Computed values

According to WC, monoclinic ordered Hf<sub>0.25</sub>Zr<sub>0.5</sub>Ti<sub>0.25</sub>N in P2/m, #10 (+1.2% biaxial strain in the (001) plane (hexagonal {0001})) has a density of states within about 0.4 eV of the Fermi level of 0.371 states/eV per atom.
According to LDA, tetragonal MgCu<sub>2</sub>ZrC<sub>2</sub> in P4/mmm, #123 has a density of states within about 0.4 eV of the Fermi level of 0.440 states/eV per atom.
At the GGA-PBEsol level, a neutral Pt monovacancy in cubic FePtNi<sub>6</sub> in Fm-3m, #225 (32-atom supercell) shows a density of states within about 0.4 eV of the Fermi level of 1.168 states/eV per atom, a spin polarisation near the Fermi level of -59.16 %, a net spin moment of the cell of 28.42 μB and a largest spin moment on one atom of 2.971 μB.
At the WC level, cubic HgReO<sub>3</sub> in Pm-3m, #221 shows a density of states within about 0.4 eV of the Fermi level of 0.544 states/eV per atom.
At the GGA-PBEsol level, a neutral Ta vacancy (3-fold site) in TaN in P-62m (36-atom cell) shows a density of states within about 0.4 eV of the Fermi level of 0.205 states/eV per atom.
At the GGA-PBEsol level, Sn at a substitutional site in fcc Mg (1 out of 27) (remark: doubtful: the k-mesh, or the interpolation on it, may be too coarse) shows a density of states within about 0.4 eV of the Fermi level of 0.411 states/eV per atom.
According to SCAN, Bi on the Cd site in cubic Na<sub>2</sub>CdPb in F-43m, #216 (1 out of 8) has a density of states within about 0.4 eV of the Fermi level of 0.216 states/eV per atom.
According to GGA-PBE, Ag on the Pd site (next to 4 Pd and 8 Ti) in orthorhombic Ti<sub>2</sub>Pd<sub>3</sub> in Cmcm, #63 (with 16.7% silver) has a density of states within about 0.4 eV of the Fermi level of 0.900 states/eV per atom.
According to GGA-PBE, P on the As site in filled skutterudite LaOs<sub>4</sub>As<sub>12</sub> (1 out of 24) has a density of states within about 0.4 eV of the Fermi level of 0.301 states/eV per atom.
According to PW91, monoclinic Ti<sub>3</sub>CN<sub>2</sub> in P2<sub>1</sub>/m, #11 has a density of states within about 0.4 eV of the Fermi level of 0.368 states/eV per atom.
According to r²SCAN, W on the Ta site in orthorhombic TaNb<sub>2</sub>N<sub>3</sub> in Amm2, #38 (with 11.1% tungsten) has a density of states within about 0.4 eV of the Fermi level of 0.066 states/eV per atom.
At the GGA-PBEsol level, Al substituting for Ni (4-fold site) in SrHfNi2Bi2 in R3m (25% Al) shows a density of states within about 0.4 eV of the Fermi level of 0.384 states/eV per atom.